DFT results

SevenNet-l3i5+D3(BJ) (machine-learned potential) run on WMoS2Se2 (space group Pm) finished: mean atomic volume = 19 A^3/atom
r²SCAN run on tetragonal tellurium (space group P4/mmm, #123) finished: density of states N(E) averaged over approximately EF ± 0.4 eV = 0.570 states/eV per atom
r²SCAN run on A15 GaNb3 finished: density of states N(E) averaged over approximately EF ± 0.4 eV = 1.147 states/eV per atom
PBEsol run on Ge3Si3N8 (space group Pm), neutral Ge vacancy (site 3 of 3), 28-atom cell finished: average outward relaxation of the first-neighbor shell around the defect = 0.087 Å, largest host-atom relaxation distance = 0.155 Å
PBE run on rhombohedral MoW3 (space group R-3m, #166) finished: density of states N(E) averaged over approximately EF ± 0.2 eV = 0.496 states/eV per atom, mean carrier speed at the Fermi energy = 7.533 10⁵ m/s
PBEsol run on half-Heusler BiNiY, (110) face, thickness t = 6.8 Å finished: surface energy = 1.3 J m⁻²
r²SCAN run on Cs2PdI6 (space group I4/mmm), (100) surface, 8.9 Å film finished: average nearest-neighbor distance = 2.971 Å, distance between the top and bottom atomic planes of the slab = 8.158 Å, shortest interatomic contact = 2.653 Å
HSEsol run on monoclinic Al2PSb (space group Pm, #6) finished: theoretical energy band gap = 1.3 eV
PBEsol run on trigonal Mg3STe2 (space group P-3m1, #164) finished: unit-cell edge length a = 4.012 Å, unit-cell edge length c = 9.830 Å, calculated density = 4.364 g/cm^3, average nearest-neighbor distance = 2.808 Å, shortest interatomic contact = 2.714 Å
PBEsol run on cubic Li7NaO4 (space group P-43m, #215) finished: E_form = -1.7 eV/atom
LDA run on orthorhombic WTaGe2Si2 (space group Amm2, #38) finished: density of states N(E) averaged over approximately EF ± 0.2 eV = 0.261 states/eV per atom
r²SCAN run on monoclinic CoIrGeSi (space group P21, #4) (remark: doubtful) finished: density of states N(E) averaged over approximately EF ± 0.2 eV = 0.226 states/eV per atom
PBE run on HfSeS, atomically thin sheet finished: ionization energy = 5.8 eV
PBE run on orthorhombic PdPtSi2 (space group Pmn21, #31), (100) face, thickness t = 5.3 Å finished: vacuum work function = 4.7 eV
vdW-DF2 run on monoclinic Al4Ni3 (space group C2/m, #12), (001) face, thickness t = 4.5 Å (remark: doubtful: it includes the strain energy of another functional's geometry) finished: surface energy = 1.2 J m⁻²
LDA run on Sn2SiGeO8 (space group Immm) finished: E_form = -2.2 eV/atom